Task: estimate the G0W0 from r²SCAN + r²SCAN relaxation energies result for P_i in ordered ZnSe0.25S0.75 in P-43m, #215 (ordered alloy) (remark: a lower state may be missing; a charge may not be stable; the host's gap may be too narrow; not converged with the cell's size; not checked against measurements).
Answer: transition level above valence band (+2/+1) 0.61 eV

Task: estimate the HSE result for C_Zr in zirconium orthosilicate in I41/amd, #141 (remark: the carriers may be the host's own; a charge may not be stable; the host's gap may be too narrow).
Answer: transition level above valence band (+4/+3) 0.37 eV, transition level below conduction band (+4/+3) 6.09 eV, transition level above valence band (+3/+2) 0.72 eV, transition level below conduction band (+3/+2) 5.74 eV, transition level above valence band (+2/0) 1.09 eV and transition level below conduction band (+2/0) 5.37 eV

Task: estimate the HSE result for the Ge_Ga–Va_Ga center in wurtzite gallium(III) nitride in P63mc, #186 (total magnetic moment 2 μB for q = 0 and 1 μB for q = -1).
Answer: transition level above valence band (0/-1) 1.46 eV and transition level below conduction band (0/-1) 1.75 eV

Task: estimate the r²SCAN result for Cu on Ga's site in CuAu-I ordered InGaAs2 in P-4m2 (net spin 1 μB at charge -1 and 0 μB at charge -2) (remark: one charge would lose its carrier to a band; this method missed its lab check).
Answer: transition level above valence band (-1/-2) 0.38 eV and transition level below conduction band (-1/-2) -0.08 eV

Task: estimate the HSE result for Ti_Ga in ordered Ga0.75Al0.25P in P-43m, #215 (ordered alloy) (remark: less sure for a partly filled d or f shell; this method missed its lab check).
Answer: transition level above valence band (+1/0) 0.65 eV, transition level below conduction band (+1/0) 1.63 eV, transition level above valence band (0/-1) 1.72 eV and transition level below conduction band (0/-1) 0.56 eV

Q: What does HSE give for carbon occupying an interior nitrogen site in suspended monolayer WSi2N4 (remark: a shallow level, mostly set by the cell's size; depends on the cell's size; such values missed their lab check)?
A: The transition level above valence band (0/-1) is 0.50 eV, the transition level below conduction band (0/-1) is 2.13 eV and the transition level relative to the vacuum level (0/-1) is -4.98 eV.

Task: estimate the r²SCAN+rVV10 result for interstitial Co inside the layer in free-standing monolayer InSe (remark: such values missed their lab check).
Answer: transition level above valence band (+2/+1) -0.78 eV, transition level below conduction band (+2/+1) 2.85 eV, transition level relative to the vacuum level (+2/+1) -7.05 eV, transition level above valence band (+1/0) 0.99 eV, transition level below conduction band (+1/0) 1.08 eV and transition level relative to the vacuum level (+1/0) -5.28 eV

Q: What does HSE give for F on O's site next to interstitial H in HfZrO4 in Pc (on the O site with 1 Hf + 2 Zr neighbours at a mean 2.11 Å, net spin 0 μB at charge +2 and 1 μB at charge +1) (remark: one charge is never the lowest (negative U); the pair isn't bound at some charges)?
A: The transition level above valence band (+2/+1) is 5.10 eV and the transition level below conduction band (+2/+1) is 0.51 eV.

Task: estimate the r²SCAN result for the P_Si–C_i center in 4H-silicon carbide (minimum-energy configuration at every charge state) (remark: not checked against measurements).
Answer: transition level above valence band (0/-1) 1.63 eV, pressure coefficient of the transition level's height above the valence band (0/-1) 3 meV/GPa and pressure coefficient of the transition level's depth below the conduction band (0/-1) -1 meV/GPa

Q: What does r²SCAN give for Al on Zn's site next to a vacancy of Zn in zinc-blende ZnSe in F-43m (in its lowest form at each charge) (remark: not checked against measurements)?
A: The transition level above valence band (0/-1) is 0.18 eV, the pressure coefficient of the transition level's height above the valence band (0/-1) is -7 meV/GPa and the pressure coefficient of the transition level's depth below the conduction band (0/-1) is 73 meV/GPa.

Q: What does r²SCAN with HSE06 band edges give for N_O in rhombohedral lanthanum aluminum oxide (remark: r2SCAN misplaces the host's 4f levels; the host's gap may be too narrow; this method missed its lab check)?
A: The transition level above valence band (+3/+1) is 1.08 eV, the transition level below conduction band (+3/+1) is 4.23 eV, the transition level above valence band (+1/0) is 1.41 eV, the transition level below conduction band (+1/0) is 3.91 eV, the transition level above valence band (0/-1) is 2.05 eV and the transition level below conduction band (0/-1) is 3.27 eV.

Q: What does HSE give for O interstitial in an amorphous In-Ga mixed oxide (In:Ga = 1:1 by moles of metal) (where the defect of charge 0 is a peroxide species, first O coordinated to Ga at 1.90 Å and In at 2.18 and 2.53 Å, second to In at 2.13 and 2.43 Å) (remark: a learned potential made the glass; not checked against measurements, and a related check on crystals missed; one site in one model)?
A: The transition level above valence band (0/-2) is 1.42 eV.

Task: estimate the HSE06 on r²SCAN geometries result for Mo_i in a-C:H with 36 at.% H (ensemble mean over amorphous models, lowest-energy site in each) (remark: not checked against measurements; the glass is a bond-switching model; an electronic state is unsure).
Answer: transition level above valence band (+1/0) 0.46 eV

Task: estimate the HSE result for the Sb_Sn–Va_O center in rutile stannic oxide (minimum-energy configuration at every charge state) (remark: the pair may not be bound; its two charges lie on unlike sites or axes; not checked against measurements).
Answer: transition level above valence band (+3/+1) 1.63 eV, pressure coefficient of the transition level's height above the valence band (+3/+1) 1 meV/GPa and pressure coefficient of the transition level's depth below the conduction band (+3/+1) 54 meV/GPa

Task: estimate the G0W0 from r²SCAN + r²SCAN relaxation energies result for Nb_C in silicon carbodiimide nitride in Aea2, #41 (remark: less sure for a partly filled d or f shell; the host's gap may be too narrow; not converged with the cell's size; not checked against measurements).
Answer: transition level above valence band (+2/+1) 0.74 eV

Q: What does HISS give for Sn on Hf's site next to interstitial Li in monoclinic HfO2 in P21/c (net spin 0 μB at charge +1 and 1 μB at charge 0) (remark: one charge is never the lowest (negative U); this method missed its lab check)?
A: The transition level above valence band (+1/0) is 5.33 eV and the transition level below conduction band (+1/0) is 1.24 eV.